Simulation summary

compound; space group; system; method; diagonal element of the isotropic on-site force-constant matrix of Fe [eV/Å²]
3C-SiC; F-43m, #216; Fe_{i}, defect charge of +2; PBEsol; 32.5